With rSCAN, we obtain for MgHfPdIn (F-43m) (remark: doubtful) an average Fermi velocity of 6.171 10⁵ m/s.

With LDA, we obtain for WRu3 intermetallic (P4/mmm, No. 123) (remark: doubtful) an average Fermi velocity of 4.618 10⁵ m/s.

With r²SCAN, we obtain for Pd3Rh intermetallic (Pm-3m, No. 221) (fixed Pd3Ag cell) (remark: doubtful) an average Fermi velocity of 2.508 10⁵ m/s.

With GGA-PBEsol, we obtain for SrMgIrGa intermetallic (R3m, No. 160) (remark: doubtful) an average Fermi velocity of 4.343 10⁵ m/s.

Calculations on AgCu2Pt intermetallic (I-4m2, No. 119) with r2SCAN+SOC (remark: doubtful) yield an average Fermi velocity of 7.527 10⁵ m/s.

Calculations on Pd3Zn intermetallic (Pm-3m, No. 221) with GGA-PBEsol yield an average Fermi velocity of 3.644 10⁵ m/s.

With HISS, we obtain for YZrLi2 intermetallic (Fm-3m, No. 225) (fixed YZrZn2 cell) (remark: doubtful) an average Fermi velocity of 3.080 10⁵ m/s.

With r²SCAN, we obtain for CrB-type SrSi (remark: doubtful) an average Fermi velocity of 3.852 10⁵ m/s.

With HSE, we obtain for Ba3Y intermetallic (P4/mmm, No. 123) (remark: doubtful) an average Fermi velocity of 2.270 10⁵ m/s.

With r²SCAN, we obtain for Ti3Si (Pm-3m) (remark: doubtful) an average Fermi velocity of 2.229 10⁵ m/s.

Calculations on AgNi2Ga intermetallic (P4/mmm, No. 123) with LAK (remark: doubtful) yield an average Fermi velocity of 3.728 10⁵ m/s.

Calculations on MgSn (Pm-3m) (on the lattice of InSn) with rVV10 (remark: doubtful) yield an average Fermi velocity of 11.82 10⁵ m/s.

Calculations on PtPd2Cd intermetallic (P4/mmm, No. 123) with LDA (remark: doubtful) yield an average Fermi velocity of 3.763 10⁵ m/s.

Calculations on BaSrPt intermetallic (I4mm, No. 107) (fixed BaSrCu cell) with r2SCAN+rVV10 (remark: doubtful) yield an average Fermi velocity of 2.965 10⁵ m/s.

With r²SCAN, we obtain for ZrSe (zirconium selenide) (P4/nmm, No. 129) (remark: doubtful) an average Fermi velocity of 2.929 10⁵ m/s.

Calculations on PtCdAgZn intermetallic (P4mm, No. 99) with WC (remark: doubtful) yield an average Fermi velocity of 8.273 10⁵ m/s.